KSnSb in No. 186 was studied in DFT-r2SCAN, where its heat of formation equals -0.43 eV/atom. Hg2ZnTe3 in C2 was studied in PET-OMat-S+D3(BJ) (machine-learned potential), where its heat of formation equals -0.16 eV/atom. Within rSCAN, Sc3Ge2Cl in P-3m1 (remark: doubtful: it includes the strain energy of another functional's geometry) is found to have a heat of formation of -1.10 eV/atom. La2PtAgGe2 in No. 187 was studied in PET-OMAD-S (machine-learned potential), where its heat of formation equals -0.92 eV/atom. Within PBE+D3, SnSSe in No. 12 is found to have a heat of formation of -0.43 eV/atom. HfNbN2 in No. 5 was studied in DFT (LDA) (remark: doubtful: it includes the strain energy of another functional's geometry), where its heat of formation equals -1.78 eV/atom. rock salt zirconium(III) nitride in No. 225 was studied in SevenNet-l3i5 (machine-learned potential), where its heat of formation equals -1.72 eV/atom. Experiment gives it a formation enthalpy of -365.3 kJ/mol (fcc metal lattice, 298 K). Within DFT (LDA), PbAlS2F in No. 123 is found to have a heat of formation of -1.64 eV/atom. Within revPBE, FePI in No. 31 is found to have a heat of formation of 0.03 eV/atom. WSeTe in No. 160 was studied in DFT (LDA) (remark: doubtful: it includes the strain energy of another functional's geometry), where its heat of formation equals -0.29 eV/atom. Within DFT-PBEsol, CSiO4 in P-6m2 (remark: doubtful: it includes the strain energy of another functional's geometry) is found to have a heat of formation of -1.71 eV/atom. W2PtAl5 in P4/mmm was studied in DFT-r2SCAN, where its heat of formation equals -0.19 eV/atom. PtIn2 in No. 140 was studied in DFT (LDA), where its heat of formation equals -0.43 eV/atom. PtAu3Sn4 in No. 10 was studied in DFT-PBEsol, where its heat of formation equals -0.31 eV/atom. Within DFT-PBEsol, LaLuAl2O6 in No. 14 is found to have a heat of formation of -3.16 eV/atom. TiCuAl in I4mm was studied in PET-OMat-S (machine-learned potential), where its heat of formation equals -0.30 eV/atom. Within PET-OMAD-S (machine-learned potential), Sn5Pb7Si4 in No. 156 is found to have a heat of formation of 0.31 eV/atom. Within LAK, TiMoRu2 in No. 123 (remark: doubtful: it includes the strain energy of another functional's geometry) is found to have a heat of formation of -0.30 eV/atom. Bi3Te2Se in P-3m1 was studied in PBE+D4, where its heat of formation equals -0.24 eV/atom. Ho5Cr2B6 in R-3m was studied in DFT-PBE, where its heat of formation equals -0.41 eV/atom. CdCePd in No. 189 was studied in DFT (LDA) (remark: doubtful: it includes the strain energy of another functional's geometry), where its heat of formation equals -0.52 eV/atom. Within SevenNet-0+D3(BJ) (machine-learned potential), BiSb3SeTe5 in No. 8 is found to have a heat of formation of -0.21 eV/atom. Gd12Ni6In in Im-3 was studied in PBE+U, where its heat of formation equals -0.30 eV/atom. ordered Na0.5K0.5Ta0.5Nb0.5O3 in No. 146 was studied in SevenNet-l3i5 (machine-learned potential) (remark: doubtful), where its heat of formation equals -2.53 eV/atom.